Simulation summary

1. monoclinic MoTi4N5 (100) surface (space group C2/m, No. 12), 12.9 Å film: DFT (PBEsol) surface energy 2.94 J/m2
2. orthorhombic WNbB2 (010) surface (space group Amm2, No. 38), 6.4 Å film: DFT (PBE) (remark: doubtful: it includes the strain energy of another functional's geometry) surface energy 3.82 J/m2
3. Mg3ZnO4 (space group P4/mmm), (110) surface, 8.5 Å film: PBE+D3(BJ) (remark: doubtful: it includes the strain energy of another functional's geometry) surface energy 1.28 J/m2
4. rutile VO2 (space group P42/mnm), (001) surface, 4.2 Å film: PET-OMat-S (machine-learned potential) surface energy 1.67 J/m2
5. MnP-type NiSi (space group Pnma), (001) surface, 8.4 Å film: r2SCAN meta-GGA (remark: doubtful: it includes the strain energy of another functional's geometry) surface energy 1.99 J/m2
6. tetragonal In2Au (100) surface (space group P4/nmm, No. 129), 7.1 Å film: r2SCAN+rVV10 (remark: doubtful: it includes the strain energy of another functional's geometry) surface energy 0.56 J/m2
7. M'-yttrium orthotantalate (010) surface, 10.8 Å film: DFT (PBE) (remark: doubtful: it includes the strain energy of another functional's geometry) surface energy 0.60 J/m2
8. hexagonal trisodium bismuthide (0001) surface (space group P6_3/mmc, No. 194), 14.4 Å film: MACE-MPA-0 (machine-learned potential) surface energy 0.21 J/m2
9. hexagonal ZrHfN2 (11-20) surface (space group P-6m2, No. 187), 7.9 Å film: DFT (PBEsol) surface energy 2.84 J/m2
10. pyrite-type CdS2 (space group Pa-3), (001) surface, 15.7 Å film: DFT (PBE) surface energy 0.25 J/m2
11. Ta2O5 (space group Cmmm), (010) surface, 13.0 Å film: MACE-MPA-0 (machine-learned potential) surface energy 0.69 J/m2
12. cubic tin ditelluride (SnTe2) (space group Pa-3, No. 205), (001) face, 11.2 Å film: r2SCAN meta-GGA (remark: doubtful: it includes the strain energy of another functional's geometry) surface energy 0.15 J/m2
13. tetragonal AlCrMo (110) surface (space group I4mm, No. 107), 4.4 Å film: SevenNet-l3i5 (machine-learned potential) surface energy 1.94 J/m2
14. trigonal Ag2Li (0001) surface (space group P-3m1, No. 164), 20.5 Å film: DFT (PBE) surface energy 0.56 J/m2
15. wurtzite HgTe (space group P63mc), (10-10) surface, 16.0 Å film: SevenNet-l3i5 (machine-learned potential) surface energy 0.07 J/m2
16. fluorite-type Sn2Pt (111) surface, 7.6 Å film: PET-OMAD-S (machine-learned potential) surface energy 0.62 J/m2
17. SrAl4 (space group I4/mmm), (100) surface, 6.6 Å film: MACE-MPA-0 (machine-learned potential) surface energy 0.85 J/m2
18. tetragonal Ni2LaGe2 (100) surface (space group I4/mmm, No. 139), 8.3 Å film: PET-OMat-S (machine-learned potential) surface energy 1.14 J/m2
19. tetragonal aluminum orthovanadate (AlVO4) (space group I-4m2, No. 119), (100) face, 5.5 Å film: DFT (PBE) surface energy 0.59 J/m2
20. face-centered cubic iridium (111) surface, 11.2 Å film: PET-MAD-S 1.6 (machine-learned potential) surface energy 2.47 J/m2
21. monoclinic Sn2Ga2Ni3 (001) surface (space group C2/m, No. 12), 4.9 Å film: DFT (PBE) surface energy 0.76 J/m2
22. cubic Ti2Ni (111) surface (space group Fm-3m, No. 225), 10.0 Å film: DFT (PBEsol) surface energy 1.58 J/m2
23. W2Ta (space group P-3m1), (10-10) surface, 7.9 Å film: PET-MAD-S 1.6 (machine-learned potential) surface energy 3.57 J/m2
24. orthorhombic cadmium monoantimonide (CdSb) (space group Pbca, No. 61), (001) face, 4.4 Å film: DFT-LDA (remark: doubtful: it includes the strain energy of another functional's geometry) surface energy 0.50 J/m2